ordered Zr0.5Ti2.5Sn (Pmm2); vdW-DF-cx (remark: doubtful: it includes the strain energy of another functional's geometry); energy of mixing from Ti3Sn and Zr3Sn in the Pmmn structure: 28.42 meV/atom